Simulation summary

| Formula | Symmetry | Theory | Formation energy per atom [eV per atom] |
|---|---|---|---|
| Ta3V3B8 | Cm | PBEsol | -0.83 |